Simulation summary

Q: What does r2SCAN with spin–orbit coupling give for electrons in HgC4N3H5Cl2 (P21/m)?
A: The S at carrier concentration 1e+18 cm⁻³ and T = 900 K is -670 μV/K, the S at carrier concentration 1e+19 cm⁻³ and T = 900 K is -472 μV/K, the S at carrier concentration 1e+20 cm⁻³ and T = 900 K is -278 μV/K and the S at carrier concentration 1e+21 cm⁻³ and T = 900 K is -113 μV/K.

Q: What does r2SCAN give for Cs2PdF6 (#225)?
A: The total (electronic + ionic) dielectric constant is 4.9.

Task: estimate the r2SCAN result for AgInF4 (#14).
Answer: electron–LO-phonon coupling constant αe 5.11, electron-polaron binding energy Eb 144 meV, electron polaron effective mass 1.9 m_e, Fröhlich α (holes) 16.6 and ⟨ħω_LO⟩ 26 meV

Q: What does HSE06 with spin–orbit coupling give for electrons in Zr3SnO8 (P-43m)?
A: The S at carrier concentration 1e+18 cm⁻³ and T = 300 K is -639 μV/K, the S at carrier concentration 1e+19 cm⁻³ and T = 300 K is -442 μV/K, the S at carrier concentration 1e+20 cm⁻³ and T = 300 K is -252 μV/K and the S at carrier concentration 1e+21 cm⁻³ and T = 300 K is -112 μV/K.

Q: What does r2SCAN give for Rb2Ca2Si3O9 (#7) (remark: signs depend on the cell's orientation)?
A: The piezoelectric modulus e11 is 0.26 C/m², the piezoelectric modulus e12 is 0.04 C/m², the piezoelectric modulus e13 is 0.09 C/m², the piezoelectric modulus e15 is 0.07 C/m², the piezoelectric modulus e24 is -0.34 C/m² and the piezoelectric modulus e26 is 0.03 C/m².

Q: What does r2SCAN give for rubidium hexafluorozirconate (#164)?
A: The vib. free energy (50 K) is 38 meV/atom, the vib. free energy (100 K) is 33 meV/atom, the vib. free energy (200 K) is 13 meV/atom, the vib. free energy (298 K) is -18 meV/atom, the vib. free energy (600 K) is -152 meV/atom and the vib. free energy (1000 K) is -389 meV/atom.

Q: What does HSE06 with spin–orbit coupling give for electron carriers in Na2U2SiO8F2 (#141) (remark: The electrons are so heavy that they may hop rather than move in bands, which the calculation assumes)?
A: The S at carrier concentration 1e+18 cm⁻³ and T = 900 K is -855 μV/K, the S at carrier concentration 1e+19 cm⁻³ and T = 900 K is -657 μV/K, the S at carrier concentration 1e+20 cm⁻³ and T = 900 K is -458 μV/K and the S at carrier concentration 1e+21 cm⁻³ and T = 900 K is -257 μV/K.

Q: What does r2SCAN+U give for nickel tungsten oxide (#12)?
A: The RMS atomic displacement (O, a axis, 298 K) is 0.085 Å, the square root of the b-axis mean-square displacement of O at 298 K is 0.086 Å and the O c-axis RMS displacement at 298 K is 0.086 Å.

Task: estimate the r2SCAN result for AgCrTeF2 (P4/mmm) (at 300 K).
Answer: size of cubic forces relative to harmonic forces in per cent for classical thermal motion 23, percent 4-phonon contribution to τ⁻¹ of heat-carrying phonons 18 and tunnelling contribution as a percentage of thermal conductivity 2

Task: estimate the r2SCAN result for Ca4(CN2)N2 (Pnma).
Answer: shortest C–N bond length 1.23 Å and shortest Ca–N bond length 2.33 Å

Task: estimate the r2SCAN+U and PBEsol+U result for Ca3Mn2O7 (Cmc21).
Answer: highest longitudinal piezoelectric constant e 0.54 C/m², longitudinal piezoelectric d constant maximised over direction 3.0 pC/N, largest piezoelectric shear constant d 3.0 pC/N, magnitude of dh 1.1 pC/N, maximum longitudinal g coefficient 11.3 mV m/N and highest thickness coupling coefficient k_t² 0.4 %

Task: estimate the r2SCAN+rVV10 result for cadmium telluromolybdate (#113).
Answer: one-dimensional r.m.s. amplitude of vibration of cadmium atoms at 0 K 0.039 Å, one-dimensional r.m.s. amplitude of vibration of molybdenum atoms at 0 K 0.037 Å, one-dimensional r.m.s. amplitude of vibration of tellurium atoms at 0 K 0.034 Å and one-dimensional r.m.s. amplitude of vibration of oxygen atoms at 0 K 0.064 Å

Task: estimate the r2SCAN+U result for NiZrF6 (#148).
Answer: average on-site IFC (Ni) 234 N/m, average on-site IFC (Zr) 471 N/m and average on-site IFC (F) 130 N/m

Q: What does r2SCAN with spin–orbit coupling give for valence-band holes in lead(II) zirconate (#167)?
A: The S at carrier concentration 1e+18 cm⁻³ and T = 300 K is 570 μV/K, the S at carrier concentration 1e+19 cm⁻³ and T = 300 K is 372 μV/K, the S at carrier concentration 1e+20 cm⁻³ and T = 300 K is 186 μV/K and the S at carrier concentration 1e+21 cm⁻³ and T = 300 K is 61 μV/K.

Task: estimate the HSE06 with spin–orbit coupling result for electron carriers in SrSnTa2O7 (#119).
Answer: S at carrier concentration 1e+18 cm⁻³ and T = 600 K -547 μV/K, S at carrier concentration 1e+19 cm⁻³ and T = 600 K -350 μV/K, S at carrier concentration 1e+20 cm⁻³ and T = 600 K -164 μV/K and S at carrier concentration 1e+21 cm⁻³ and T = 600 K -36 μV/K

Q: What does r2SCAN with spin–orbit coupling give for kesterite CZGeSe (remark: The undoped crystal's own electrons and holes change the coefficient by 10 μV/K or more up to 10¹⁹ per cm³ at 600 K and up to 10²⁰ at 900 K, and the second set's often at heavier doping and lower temperature too. Those values, of which some even have their sign reversed, hang on the gap, and on giving electrons and holes the same relaxation time. r2SCAN usually makes a gap too narrow. HSE06 gives these bands a gap of 0.99 eV)?
A: The intrinsic charge-carrier density (ni, 300 K) is 1.2e+16 per cm³, the intrinsic charge-carrier density (ni, 600 K) is 8.4e+17 per cm³ and the intrinsic charge-carrier density (ni, 900 K) is 6.6e+18 per cm³.

Q: What does r2SCAN give for Au2InGa2 (#194)?
A: The Au c-axis RMS displacement at 298 K is 0.091 Å, the root-mean-square displacement of gold perpendicular to the c axis at 298 K is 0.111 Å, the In c-axis RMS displacement at 298 K is 0.117 Å, the root-mean-square displacement of indium perpendicular to the c axis at 298 K is 0.106 Å, the Ga c-axis RMS displacement at 298 K is 0.101 Å and the root-mean-square displacement of gallium perpendicular to the c axis at 298 K is 0.111 Å.

Q: What does HSE06 give for FeGaIrO6 (#163)?
A: The high-frequency dielectric constant is 9.72, the refractive index (RI) is 3.12, the linear birefringence is 0.094, the normal-incidence reflectivity from ε∞ is 0.265 and the αe is 16.6 Å³ per formula unit.

Task: estimate the HSE06 with spin–orbit coupling result for Al6Ge5 (#167).
Answer: thermopower S (undoped, a direction, 600 K) -135 μV/K, thermopower S (undoped, a direction, 900 K) -111 μV/K, undoped c-axis Seebeck coefficient at 600 K -500 μV/K and undoped c-axis Seebeck coefficient at 900 K -210 μV/K

Q: What does r2SCAN+rVV10 and r2SCAN give for gallium monosulfide (#160)?
A: The highest longitudinal piezoelectric constant e is 0.16 C/m², the longitudinal piezoelectric d constant maximised over direction is 1.9 pC/N, the largest piezoelectric shear constant d is 3.6 pC/N, the magnitude of dh is 0.5 pC/N, the maximum longitudinal g coefficient is 23.7 mV m/N and the highest thickness coupling coefficient k_t² is 0.2 %.

Q: What does r2SCAN give for Cd4Se3S (#31) (remark: signs depend on the cell's orientation)?
A: The SHG coefficient d33 is -25.0 pm/V, the SHG coefficient d32 is 11.6 pm/V and the SHG coefficient d31 is 11.6 pm/V.

Task: estimate the HSE06 with spin–orbit coupling result for electron carriers in SrPtO3 (#63).
Answer: S at carrier concentration 1e+18 cm⁻³ and T = 600 K -800 μV/K, S at carrier concentration 1e+19 cm⁻³ and T = 600 K -602 μV/K, S at carrier concentration 1e+20 cm⁻³ and T = 600 K -404 μV/K and S at carrier concentration 1e+21 cm⁻³ and T = 600 K -214 μV/K

Q: What does r2SCAN give for Ca2Te2O7 (#8)?
A: The total (electronic + ionic) dielectric constant is 19.2.

Q: What does r2SCAN+rVV10 give for Hg3Te2Br2 (#199)?
A: The one-dimensional r.m.s. amplitude of vibration of mercury atoms at 298 K is 0.221 Å, the one-dimensional r.m.s. amplitude of vibration of tellurium atoms at 298 K is 0.173 Å and the one-dimensional r.m.s. amplitude of vibration of bromine atoms at 298 K is 0.182 Å.

Q: What does r2SCAN give for Ba3SrMg2Si4O14 (Cm)?
A: The NLO coefficient d_powder is 0.18 pm/V, the largest second-harmonic generation d coefficient for all-parallel polarisations is 0.27 pm/V and the Miller's delta is 0.032 pm/V.

Task: estimate the HSE06 result for ErAgPb (P-62m).
Answer: thermopower S (undoped, a direction, 300 K) -1 μV/K, thermopower S (undoped, a direction, 600 K) 8 μV/K, thermopower S (undoped, a direction, 900 K) 23 μV/K, undoped c-axis Seebeck coefficient at 300 K -20 μV/K, undoped c-axis Seebeck coefficient at 600 K -27 μV/K and undoped c-axis Seebeck coefficient at 900 K -24 μV/K

Q: What does r2SCAN give for SrYCuS3 (#62) (at 300 K)?
A: The a-axis lattice thermal conductivity is 1.8 W/m-K, the lattice thermal conductivity along [010] is 3.9 W/m-K and the lattice thermal conductivity along the c axis is 1.7 W/m-K.

Q: What does r2SCAN+rVV10 and r2SCAN give for Y2SeS2 (#71)?
A: The frequency ω of the strongest infrared-active mode is 258 1/cm, the absolute infrared intensity of the most intense band is 1054 km/mol, the ΣI_IR is 2574 km/mol and the ωLO,max is 372 1/cm.

Task: estimate the r2SCAN and HSE06 result for GaMoSbO6 (#102).
Answer: total (electronic + ionic) dielectric constant 15.0

Task: estimate the r2SCAN result for chalcopyrite InGaP2.
Answer: ⟨ħω_LO⟩ 44 meV

Q: What does r2SCAN give for L12 TiPt3 (Pm-3m)?
A: The average linear thermal expansion coefficient at 1000 K is 9.7 10⁻⁶/K and the average linear thermal expansion coefficient at 1300 K is 9.8 10⁻⁶/K.

Q: What does r2SCAN+U give for Ba3Fe2WO9 (P-3m1) (at 600 K)?
A: The frequency ω at which the normalized cumulative κL reaches 50% is 65 1/cm and the frequency ω at which the normalized cumulative κL reaches 90% is 303 1/cm.